Simulation summary

germanium (Ge) in Fd-3m, under uniaxial tension along [110], all other stress components relaxed
functional: r2SCAN
length of the most stretched Ge–Ge bond at 27.5% tensile strain: 2.732 angstrom
length of the most stretched Ge–Ge bond at 30% tensile strain: 2.754 angstrom